Calculated properties

crystal & symmetry & system & theory & remark & formation energy with the Fermi level at midgap [eV] \\
\hline
monoclinic SnYF7 & No. 14 & Sn_i, in the growth that favours it most & r²SCAN with HSE06 band edges & further charges may be stable & -0.19 \\
orthorhombic Ca3AsN & No. 62 & N_As, in the growth that favours it most & r²SCAN with HSE06 band edges & - & 1.35 \\
orthorhombic MgSrF4 & No. 36 & Sc_Mg, in the growth that favours it most & r²SCAN with HSE06 band edges & - & -2.21 \\
K3VO3S & P21/m & O on S's site, in the growth that favours it most & r²SCAN with HSE06 band edges & - & 0.24 \\
Er2HfS5 & Pnma & interstitial S, in the growth that favours it most & r²SCAN with HSE06 band edges & further charges may be stable & 2.19 \\
trigonal SrAs2O6 & No. 162 & Cl_O, in the growth that favours it most & r²SCAN with HSE06 band edges & further charges may be stable & 1.90 \\
monoclinic InSbS & No. 12 & Br_S, in the growth that favours it most & r²SCAN+rVV10 with HSE06 band edges & further charges may be stable & 0.69 \\
hexagonal SiC & No. 186 & H_i, in the growth that favours it most & r²SCAN with HSE06 band edges & - & 2.75 \\
orthorhombic HfCaS3 & No. 62 & F_S, site 4c at 0.47 0.25 0.62, in the growth that favours it most & r²SCAN with HSE06 band edges & - & 0.21 \\
tetragonal BeAg2GeSe4 & No. 82 & V_Be, in the growth that favours it most & r²SCAN with HSE06 band edges & further charges may be stable & 0.43 \\
AgIn5S8 & F-43m & In vacancy, site 4c at 0.25 0.25 0.25, in the growth that favours it most & r²SCAN with HSE06 band edges & further charges may be stable & 1.84 \\
monoclinic Al2Ag2TeS3 & No. 5 & Si_Al, in the growth that favours it most & r²SCAN with HSE06 band edges & further charges may be stable & 0.54 \\